Computed values

(010) Ta3W2C5 surface (Immm), 8.8 Å slab by DFT-PBEsol → work function 4.02 eV
(010) AuAsTe4 surface (C2/m), 8.4 Å slab by DFT-PBEsol → work function 4.40 eV
(10-10) RhAl2 surface (P-62m), 12.3 Å slab by DFT-PBEsol → work function 4.64 eV
(100) Sc3Pt2Al surface (Immm), 5.3 Å slab by vdW-DF3-opt1 → work function 3.78 eV
LaIrAl3, (100)-oriented slab, thickness ≈ 9 Å, Ge substituted for the outermost Al by HISS+SOC → work function 4.09 eV
(010) Au3In2Sb surface (Cmcm), 3.7 Å slab by DFT-PBEsol → work function 4.15 eV
(100) MoIr8 surface (I4/mmm), 8.1 Å slab by SG4 → work function 4.75 eV
(110) half-Heusler ZrNiGe surface, 6.2 Å slab by DFT-HSE06 → work function 4.01 eV
(11-20) Ti2Nb2C3N surface (R-3m), 6.2 Å slab by DFT-PBEsol → work function 3.96 eV
WReS4 (Cm), sheet, 1 layer by DFT (LDA) → work function 4.54 eV
(11-20) YSc2N surface (R-3m), 8.1 Å slab by DFT-r2SCAN → work function 3.11 eV
TiV2 (P63/mmc), (10-10) surface, 8.7 Å film by DFT-PBEsol → work function 4.07 eV
(11-20) ScO surface (R-3m), 9.8 Å slab by WC → work function 2.03 eV
(101) V3W2Al surface (P4/mmm), 11.7 Å slab by DFT-r2SCAN → work function 3.74 eV
(110) VCrIrSi surface (F-43m), 6.2 Å slab by DFT-r2SCAN (remark: doubtful) → work function 4.79 eV
(10-10) Zr2Co3Al surface (P6_3/mmc), 8.7 Å slab by DFT (LDA) → work function 4.04 eV